DFT results

- MnTl2Na2O6 (space group #12): DFT-r2SCAN zz component of the Mn electric-field-gradient tensor in its principal axis system -1.53 ×10²¹ V/m², electric field gradient asymmetry η at the manganese nucleus 0.17, magnitude of the Mn quadrupole coupling constant 12.2 MHz, highest NQR transition frequency for Mn 3.64 MHz
- Sn3AgLa2 (space group #69): DFT-r2SCAN reflectance at a wavelength of 450 nm 48 %, reflectance at a wavelength of 550 nm 49 %, reflectance at a wavelength of 633 nm 53 %, reflectance at a wavelength of 650 nm 53 %
- Li2Rb2GeS4 (space group #15): r2SCAN+rVV10 shifted to the HSE06 gap photon energy at which the direct absorption coefficient reaches 1 μm⁻¹ 4.13 eV, calculated energy difference ΔE (absorption onset minus band gap) 0.30 eV, photon energy at which the direct absorption coefficient reaches 10 μm⁻¹ 4.37 eV, 589 nm absorption coefficient due to k-conserving transitions 0.00 per μm, photovoltaic efficiency limit of a 0.5 μm film from direct optical transitions 0.0 %
- FeCu2Ba2F12 (space group #2): r2SCAN+U largest sphere-integrated spin magnetisation 4.03 μ_B
- InBiNa2O4 (space group #10): DFT-r2SCAN average volume per atom 14 Å3/atom
- platinum dialuminide (PtAl2) (space group #62): DFT-r2SCAN unscreened free-carrier plasma energy ħω_p 5.69 eV, minimum principal-axis bare plasma energy ħω_p,min 5.44 eV, lowest-energy plasmon 19.01 eV, plasmonic quality factor −ε_1/ε_2 at 633 nm 0.05, total solar absorptance of an opaque surface 40 %, luminous transmittance of a 10 nm thick film 31 %
- Pd3TiSc2 (space group #65): DFT-r2SCAN reflectance at a wavelength of 450 nm 34 %, reflectance at a wavelength of 550 nm 36 %, reflectance at a wavelength of 633 nm 54 %, reflectance at a wavelength of 650 nm 57 %
- VFeF6 (space group #148): DFT-HSE06 calculated electronic band gap 2.5 eV